Simulation summary

zinc beryllium selenide Zn3BeSe4 [P-43m]; B3LYP; theoretical band gap 2.98 eV
L10 GaMn; r²SCAN; largest atomic moment 3.44 μB; magnetisation 0.00 T; size of the spin polarisation at Fermi level 0.00 %; lead of parallel spins over the best other order -73 meV per magnetic atom [lab value: GaMn (L1_0, P4/mmm): saturation magnetisation 0.78 T]
yttrium chromium boride YCrB4 [Pbam]; r2SCAN+rVV10; bulk modulus 206 GPa
calcium chromium vanadium oxide Ca4CrV3O12 [P-1]; r2SCAN+U; density 4.33 g/cm³
Ta-Ni-Pt compound TaNi2Pt [I4/mmm]; r²SCAN; formation energy -0.48 eV per atom
Os2Ru2ThAs10P2 [C2/m]; GGA-PBEsol; shear modulus 100 GPa; Young's modulus 246 GPa
yttrium rhenium aluminum carbide YRe2AlC [Cmcm]; r²SCAN; volume 16.1 Å³ per atom
CdBiTeI3 [P3m1], temperature: 900, bands: hse06, carriers: electrons, doping: 19; r2SCAN's bands fitted to HSE06's (with spin-orbit coupling); band gap of the bands used, in HSE06 with spin-orbit coupling 0.87 eV